Simulation summary

| Compound | Symmetry | System | Theory | Result |
|---|---|---|---|---|
| Nb5Ba2O9 | P4/mmm | - | DFT-r2SCAN | ρ_calc 6.85 g/cm^3; formation energy with respect to competing phases -11 meV per atom; atomization energy per atom 6.66 eV per atom; electronic DOS g(EF) 0.14 per eV per atom |
| ZrHf3O8 | P-1 | Cl interstitial (Cl_i) | r2SCAN, against HSE06's band edges | donor depth below Ec 3.69 eV; acceptor CTL w.r.t. VBM 1.82 eV; deepest defect level measured from the nearest band edge 1.82 eV |
| AlYGeO5 | Pbam | (201) face | DFT-r2SCAN | E_vac − E_VBM 6.15 eV |
| Ce3B2N4 | Immm | (101) surface | DFT-r2SCAN | γ_surf 1.47 J/m^2 |
| Ga4GeSb2Te | I-42m | - | the study of doping limits (r2SCAN, against HSE06's band edges) | n-type doping limit below the conduction band minimum 0.46 eV; p-type doping limit above the VBM -0.04 eV |
| ZnSc4S2 | Cmcm | - | DFT-r2SCAN | elongation ratio of the Wulff shape 1.16; Wulff shape flatness 1.017; Wulff area ratio A_{hkl}/A_total for the dominant form 54 %; weighted surface energy of the Wulff shape 1.07 J/m^2; 5 nm particle formation energy -1.163 eV per atom; sphericity of the equilibrium crystal shape 0.90 |
| AgSrSb | P63/mmc | - | DFT-r2SCAN | formation energy from the elements -0.88 eV per atom |
| SnHgAg2Se2S2 | Pc | - | DFT-HSE06 | net spin moment 0.00 μB/atom |